Crystal, Space group, Case, Method, Remark, Substitution energy E_sub [eV]
K2N2F, "P-1, #2", "Si-on-N substitution, 1 in 14", HSE06, doubtful: the cell isn't fully relaxed, 0.64
intermetallic Ca3Cu4, "R-3, #148", "Fe-on-Cu substitution (site 1 of 3), 1 in 16", WC, doubtful: it includes the strain energy of another functional's geometry, 1.44
lanthanum stannate pyrochlore, -, "Nb-on-Sn substitution, 1 in 8", vdW-DF2, doubtful: it includes the strain energy of another functional's geometry, -3.30
intermetallic SrAg7Zn5, "C2, #5", "Ga-on-Zn substitution (next to 6 Ag and 4 Zn), 1 in 10", SevenNet-l3i5 (machine-learned potential), -, -0.04
purple plague (gold dialuminide), -, "vanadium-on-Au substitution, 1 in 8", LDA, doubtful: it includes the strain energy of another functional's geometry, 3.16
Sr2Ni4SnAs3 (strontium nickel tin arsenide), "P-4m2, #115", "Ga-on-Sn substitution, 1 in 4", SevenNet-l3i5 (machine-learned potential), -, -0.42
Sc4Ru7Ge6 (scandium ruthenium germanide), "Im-3m, #229", "Ir-on-Ru substitution (6-fold site), 1 in 14", r2SCAN+rVV10, -, -0.70
Zr5Sn3Si (zirconium tin silicide), "P63/mcm, #193", "Sb-on-Sn substitution, 1 in 12", r2SCAN+SOC, doubtful: it includes the strain energy of another functional's geometry, -0.54
SrCa4O5 (strontium calcium oxide), "C2/m, #12", "S-on-O substitution (next to 4 Ca and 2 Sr), 1 in 15", HSE06, -, 2.86
Sr3TiFe2O9 (strontium titanium iron oxide), "P-3m1, #164", "Ni-on-Fe substitution, 1 in 6", PBEsol, -, 1.86
Ir2BaBP, "I4mm, #107", "Ga-on-B substitution, 1 in 5", vdW-DF-C09, doubtful: it includes the strain energy of another functional's geometry, -0.09
Ta2W3C5 (tantalum tungsten carbide), "Cm, #8", "Mo-on-W substitution (site 2 of 2), 1 in 9", rev-vdW-DF2, doubtful: it includes the strain energy of another functional's geometry, -0.02
germylpotassium (KGeH3), "P21/m, #11", "Sn-on-Ge substitution, 1 in 6", OFR2, doubtful: it includes the strain energy of another functional's geometry, 0.32
Pt4AgTe8 (platinum silver telluride), "I-4m2, #119", "P-on-Te substitution (4-fold site), 1 in 16", OFR2, doubtful: it includes the strain energy of another functional's geometry, 0.14
beta-dialuminium titanium pentaoxide, "Cmcm, #63", "Zn-on-Al substitution, 1 in 12", MACE-MPA-0 (machine-learned potential), -, 5.26
TiNb8, I4/mmm, "Ta substituting for Nb (next to 6 Nb and 2 Ti), 1 in 24", r2SCAN, -, 0.01
In5Al2As7, I-4m2, "Cd substituting for In (site 3 of 3), 1 in 10", LDA, doubtful: it includes the strain energy of another functional's geometry, 0.94
In5Al2P7, P1, "Zn substituting for In (site 2 of 5), 1 in 10", PBEsol, -, 0.62
SnAg2SSe2, "Cm, #8", "Hg-on-Ag substitution, 1 in 12", PET-MAD-S 1.6 (machine-learned potential), -, 0.06
intermetallic Pd4Ag5Sn3, "P3m1, #156", "As-on-Sn substitution (next to 6 Ag and 6 Sn), 1 in 12", HSE06, doubtful: it includes the strain energy of another functional's geometry, -0.04
1T-platinum(IV) selenide, "P-3m1, #164", "Sc-on-Pt substitution, 1 in 9", rVV10, -, -2.23
intermetallic Ba2SrPd4Bi3, "C222, #21", "Cd-on-Bi substitution (5-fold site), 1 in 9", r2SCAN, -, 0.65
intermetallic Sr2Ag3ZnAl4, "C222, #21", "Au-on-Ag substitution (4-fold site), 1 in 9", PET-OMat-S (machine-learned potential), -, -0.93
Ir2LaB2N, "I4/mmm, #139", "Rh-on-Ir substitution, 1 in 10", LDA, doubtful: it includes the strain energy of another functional's geometry, -0.06
NbMo2SiC4, P3m1, "Ge substituting for C (next to 3 Nb and 1 Si), 1 in 16", PBEsol, -, 1.66
HgB4O7, Pmn21, "Al substituting for B (site 2 of 2), 1 in 16", r2SCAN+SOC, doubtful: the cell isn't fully relaxed, -0.72
barium zirconium oxide (BaZrO3), "Imma, #74", "Pb-on-Ba substitution, 1 in 8", LDA, doubtful: it includes the strain energy of another functional's geometry, 4.78
ScCo2ZnGe2 (scandium cobalt zinc germanide), "P-3m1, #164", "Ga-on-Zn substitution, 1 in 6", N12, doubtful: it includes the strain energy of another functional's geometry, -0.28
intermetallic MgLa2Zn3In4, "C222, #21", "Ag-on-In substitution (site 2 of 3), 1 in 12", PET-OMAD-S (machine-learned potential), -, 0.08
Na3InCl6 (sodium indium chloride), "R-3, #148", "Se-on-Cl substitution, 1 in 18", r2SCAN, -, 2.85
PtIn2, Fm-3m, "Co substituting for Pt, 1 in 8", TM, doubtful: it includes the strain energy of another functional's geometry, 1.69
discandium trisulfide (Sc2S3), "R-3, #148", "Ti-on-Sc substitution (site 1 of 3), 1 in 12", r2SCAN, -, 1.77